[GGA-PBEsol] LaAl (I4/mmm, No. 139): ρ(300 K) = 88.7 μΩ·cm
[GGA-PBEsol] YIrP (P-62m) (remark: doubtful): ρ(300 K) = 117.0 μΩ·cm
[r²SCAN] RuAgCu2 (Pmm2, No. 25): ρ(300 K) = 14.5 μΩ·cm
[GGA-PBEsol] PtAg (P-3m1): ρ(300 K) = 6.8 μΩ·cm